{"formula": "gas-phase ion-pair dissociation e⁻ + AsOI₂ → AsI₂⁺ + O⁻ + e⁻", "xc": "ωB97M-V//ωB97X-D3(BJ)", "remark": "not checked against measurements", "thermochemical threshold energy at 0 K [eV]": 10.01}
{"formula": "amorphous multicomponent oxide with In, Ga and Zn cations in a mole ratio of 4:2:3", "case": "Ga atom (bonded to 4 O at 1.81 to 1.87 Å), undefected host, quenched structure no. 6", "xc": "HSE06 on r2SCAN geometries", "remark": "such values missed their lab check; a learned potential made the glass", "quadrupole coupling C_Q of ⁷¹Ga [MHz]": 13.1}
{"formula": "Al/Ni-terminated NiAl(110) with one Al atom 4.2 Å below the surface replaced by Sn", "xc": "rev-vdW-DF2", "height of Sn above the clean surface's top atoms [Å]": -4.13, "displacement of Sn from the lattice site [Å]": 0.03, "distance from Sn to the nearest Ni [Å]": 2.57, "distance from Sn to the nearest Al [Å]": 2.92, "Bader charge of Sn [e]": 0.10, "largest displacement of a host atom [Å]": 0.13}
{"formula": "otherwise H-covered Si(001)-2×1", "case": "reaction SnH3* → SnH* + H2(g) (elimination from an adsorbed fragment; the group's H leaves with one of its own H atoms) at the two atoms of one dimer (Si-SnH3 and Si-H), 2.36 nm² cell", "xc": "r2SCAN+rVV10", "remark": "not checked against measurements; the surface rearranged as it relaxed", "reaction energy (to the separated products) [eV]": 0.65, "reaction energy (to the adsorbed products, before desorption) [eV]": 0.58, "desorption energy of the gaseous product [eV]": 0.07}
{"formula": "In at the fcc Cu Σ5 (310)[001] symmetric tilt GB", "case": "segregation site: most compressed Cu, boundary area per solute atom = 0.81 nm²", "xc": "r2SCAN meta-GGA", "remark": "this method missed its lab check", "segregation energy from a substitutional site in bulk Cu (negative if bound) [eV]": -0.25}
{"formula": "aqueous cleavage of the Si-N bond of Si(SiH3)(NH2)2-NHSiH3 (a cluster model of silicon-rich nitride) by HF", "case": "3 additional explicit water molecules, 1 M etchant, associative mechanism", "xc": "ωB97M-V/SMD//B3LYP-D4", "remark": "this method missed its lab check; in ωB97M-V/SMD it lies below a neighboring minimum, so is no barrier from that side", "Gibbs energy of the first transition state relative to the separated reactants (Si-F forms, 25 °C) [kJ/mol]": 3.8, "Gibbs energy of the second transition state relative to the separated reactants (2 H transfers, 25 °C) [kJ/mol]": -0.7, "Gibbs energy of the fourth transition state relative to the separated reactants (H transfer, 25 °C) [kJ/mol]": -19.1, "Gibbs energy of the sixth transition state relative to the separated reactants (Si-N breaks, 25 °C) [kJ/mol]": -19.9}
{"formula": "TiN(111) with a mixed O/OH termination (O:OH = 2:1) filling all sites of the next N layer", "case": "F atom (bonded to Mo; F-Mo 1.84 Å) of intact adsorbed MoF6, θ = 1.08 nm⁻²", "xc": "r2SCAN on r2SCAN+rVV10 geometries", "remark": "an idealized termination; may be in another magnetic state; a bond of the surface opens", "Bader charge of F (ground state) [e]": -0.58, "Bader charge of F (with the core hole, counting its charge) [e]": 0.03, "adsorbate's gain of Bader electrons with the core hole (which overstates the charge transfer)": 0.92}
{"formula": "neutral W atom interacting with a neutral Re atom in vacuum", "case": "lowest-energy spin-unrestricted solution found", "xc": "scalar-relativistic r2SCAN", "net number of unpaired spins (1.4 Å apart)": 1, "net number of unpaired spins (1.5 Å apart)": 1, "net number of unpaired spins (1.6 Å apart)": 1, "net number of unpaired spins (1.8 Å apart)": 1}
{"formula": "α-cristobalite SiO₂(101) with 4.9 single Si-OH groups per nm²", "case": "reaction O-WCl4* + GeH4 → O-WHCl3* + GeH3Cl (ligand swap with a co-reactant; following O-H* + WCl5 → O-WCl4* + HCl; the grafted W is bonded to one O and one OH of the surface), A = 1.63 nm² per surface cell", "xc": "transition-state theory on HSE06-D3(BJ)//r2SCAN+rVV10", "remark": "not checked against measurements", "log10 of the rate constant of crossing the barrier in s⁻¹ (from the adsorbed state, 300 °C)": 4.2, "log10 of the rate constant of crossing the barrier in s⁻¹ (from the adsorbed state, 400 °C)": 5.4}
{"formula": "gaseous SbCl2(NHtBu)", "xc": "PBE0-D3(BJ)", "dipole moment [D]": 3.56, "HOMO energy [eV]": -7.31, "calculated HOMO-LUMO gap [eV]": 5.81, "zero-point energy [kJ/mol]": 368.3, "standard entropy at 298 K [J/(mol K)]": 453, "harmonic wavenumber of the strongest infrared band [cm-1]": 1254}
{"formula": "Ruddlesden-Popper Sr₃Ti₂O₇ with Sr-site Ba substitution (x = 1/2 per formula unit)", "case": "stress-free, space group Cmmm", "xc": "HSE06 on r2SCAN+rVV10 geometries", "remark": "not checked against measurements", "calculated band gap [eV]": 3.43}
{"formula": "the gas-phase dissociative ionization e⁻ + CF3OCF=CF2 → CF3O⁺ (much stretched) + C2F3 + 2 e⁻", "case": "parent molecule: perfluoro(methyl vinyl ether)", "xc": "PBE0-D3(BJ)//ωB97X-D3(BJ)", "remark": "DFT may falsely share the charge between the ion's pieces", "thermochemical threshold energy at 0 K [eV]": 17.37}